Calculations on the aqueous conversion of [WF2(OH)4]²⁻ (octahedral, triplet) to [WO2F2]²⁻ (square planar, singlet) (stoichiometry completed with H₂O(l)) with r2SCAN-D4/SMD//B3LYP-D4 with no outer waters (remark: not checked against measurements) yield a standard Gibbs energy difference (products − reactants) at 25 °C of 5.1 kJ/mol.

With r2SCAN-D4/SMD//B3LYP-D4 with no outer waters, we obtain for the aqueous conversion of [Mn(C2H3O2)2(H2O)3] (distorted octahedral, sextet, ligand bound by 3 carboxyl O) to [Mn(C2H3O2)2(H2O)2] (octahedral, sextet, ligand bound by 4 carboxyl O) (balanced by liquid water; ligand, in any protonation state: acetate) (remark: not checked against measurements) a standard Gibbs energy difference (products − reactants) at 25 °C of 4.6 kJ/mol.

With ωB97M-V/SMD//B3LYP-D4 with no outer waters, we obtain for the aqueous conversion of [Ce(C4H4O6)(OH)(H2O)4]⁺ (dodecahedral, singlet, ligand bound by 1 alcohol OH and 2 carboxyl O, protonated at alcohol O and coordinated alcohol O) to [Ce(C4H4O6)(OH)(H2O)4]⁺ (pentagonal bipyramidal, singlet, ligand bound by 1 alcohol O and 1 carboxyl O, protonated at alcohol O and carboxyl O) (ligand, in any protonation state: L-tartrate) (remark: not checked against measurements) a standard Gibbs energy difference (products − reactants) at 25 °C of 9.1 kJ/mol.

With ωB97M-V/SMD//B3LYP-D4 with no outer waters, we obtain for the aqueous conversion of [La(H2PO4)2(H2O)7]⁺ (tricapped trigonal prismatic, singlet, ligand bound by 2 phosphoryl O, protonated at phosphoryl O ×4) to [La(H2PO4)2(H2O)5]⁺ (dodecahedral, singlet, ligand bound by 3 phosphoryl O, protonated at phosphoryl O ×4) (balanced by liquid water; ligand, in any protonation state: phosphate) (remark: not checked against measurements) a standard Gibbs energy difference (products − reactants) at 25 °C of -7.0 kJ/mol.

Calculations on the aqueous conversion of [Mn(C6H4O2)2(H2O)]²⁻ (distorted trigonal bipyramidal, sextet, ligand bound by 4 phenolic O) to [Mn(C6H4O2)2(H2O)2]²⁻ (square pyramidal, sextet, ligand bound by 3 phenolic O) (balanced by liquid water; ligand, in any protonation state: catecholate) with LC-ωPBE-D3(BJ)/SMD//B3LYP-D4 with no outer waters (remark: not checked against measurements) yield a standard Gibbs energy difference (products − reactants) at 25 °C of 20.3 kJ/mol.

Calculations on the aqueous conversion of [WF2(OH)2(H2O)2] (distorted octahedral, triplet) to [WF2(OH)2(H2O)] (trigonal bipyramidal, triplet) (balanced by liquid water) with PBE0-D3(BJ)/SMD//B3LYP-D4 with no outer waters (remark: not checked against measurements) yield a standard Gibbs energy difference (products − reactants) at 25 °C of 11.5 kJ/mol.

Calculations on the aqueous conversion of [Cd(C6H5O2)(H2O)4]⁺ (distorted octahedral, singlet, ligand bound by 1 phenolic O and 1 phenolic OH, protonated at coordinated phenolic O) to [Cd(C6H5O2)(H2O)3]⁺ (trigonal bipyramidal, singlet, ligand bound by 1 phenolic O and 1 phenolic OH, protonated at coordinated phenolic O) (balanced by liquid water; ligand, in any protonation state: catecholate) with r2SCAN-D4/SMD//B3LYP-D4 with no outer waters (remark: not checked against measurements) yield a standard Gibbs energy difference (products − reactants) at 25 °C of 12.6 kJ/mol.

With ωB97M-V/SMD//B3LYP-D4 with 12 explicit outer waters and a learned potential's vibrations, we obtain for the aqueous conversion of [Sc(C2H4NO2)(OH)(H2O)4]⁺ (pentagonal bipyramidal, singlet, ligand bound by 1 amine N and 1 carboxyl O) to [Sc(C2H4NO2)(OH)(H2O)3]⁺ (octahedral, singlet, ligand bound by 1 amine N and 1 carboxyl O) (balanced by liquid water; ligand, in any protonation state: glycinate) (remark: not checked against measurements; unsure by about 10 kJ/mol) a standard Gibbs energy difference (products − reactants) at 25 °C of 1.0 kJ/mol.